Simulation summary

- monoclinic Mo2Ba4S7O [C2/m]: HSE (remark: doubtful: it includes the strain energy of another functional's geometry) enthalpy of mixing ΔH_mix from the I4/mmm end members Ba2MoO4 and Ba2MoS4 -11.01 meV atom⁻¹